Calculated properties

an adsorbed Mo monomer on a pseudomorphic Cu double layer on Rh(111) was studied in PBEsol (remark: the same calculation in r2SCAN+rVV10 missed its lab check on metal adatoms; functionals disagree on its spin; the added element's arrangement is assumed; one such structure, met by chance), where its E_ad from the free atom, after surface incorporation or rearrangement equals -4.401 eV.
an isolated Mo adatom on Cu(111) with 25% Bi in the top layer was studied in r2SCAN+rVV10 (remark: this method missed its lab check on metal adatoms; functionals disagree on its spin; the added element's arrangement is assumed; one such structure, met by chance), where its E_ad from the free atom, after surface incorporation or rearrangement equals -4.277 eV.